{"compound": "spinel cadmium indate", "space_group": "No. 227", "method": "PBE", "formation energy per atom [eV/atom]": -1.46}